First-principles data

formula, space group, system, functional, calculated electronic band gap [eV]
BiLiS2, R-3m, -, HSE06 with spin-orbit coupling, 1.2
WCu2O6, P4_2/mnm, no spin, r²SCAN, 0.0
BeB2O4, Pna2_1, -, PBE0, 11.2
ZnTiSb2O6, P21/c, -, r2SCAN+rVV10, 3.2
CrSi2O5, C2/m, -, r2SCAN+U, 2.9
MgPtMoO6, P2/c, -, r²SCAN, 0.8
RuIn2SbO8, P2/c, -, HSE06, 2.4
Al3Co2Fe3, R3m, -, r²SCAN, 0.0
HfNiYN3, P4/nmm, -, r²SCAN, 0.0
BiSb2Se5, C2/m, -, r2SCAN+rVV10, 0.9
Ga4Mo, Cmmm, -, r²SCAN, 0.0
Cu4O, Imma, -, r²SCAN, 0.0
In2HfO5, P-1, -, r²SCAN, 2.2
Al3Zn5Cu2Ni8Ta2, P4mm, -, r²SCAN, 0.0
RhAg2F6, P4_2/mnm, -, HSE06, 0.9
copper manganese arsenide, P4/nmm, -, r²SCAN, 0.4